Computed values

PdAu (space group I41/amd) by r²SCAN+rVV10 => ρ 15.82 g/cm³, formation energy with respect to competing phases -14 meV atom⁻¹, cohesive energy (E_coh) 4.24 eV/atom, DOS(EF) 0.36 per eV per atom
half-Heusler LuPdSb (space group F-43m) by r²SCAN+rVV10 => ρ 9.95 g/cm³, formation energy with respect to competing phases -157 meV atom⁻¹, cohesive energy (E_coh) 5.11 eV/atom
Cu3Re4O12 (space group Im-3) by r²SCAN => ρ 9.23 g/cm³, formation energy with respect to competing phases 140 meV atom⁻¹, cohesive energy (E_coh) 5.34 eV/atom, DOS(EF) 0.42 per eV per atom
ScCrO2(OH)2 (space group Fdd2) by r²SCAN => ρ 3.96 g/cm³, formation energy with respect to competing phases 41 meV atom⁻¹, cohesive energy (E_coh) 5.28 eV/atom